DFT results

Ni substituting for Al at the (101)[010] symmetric tilt grain boundary in θ-CuAl₂, 1.08 solutes per nm² of boundary; RPBE (remark: not checked against measurements; a lower structure of the clean boundary exists); most-stable-site segregation energy, bulk CuAl₂ same-site reference, negative when bound: -0.83 eV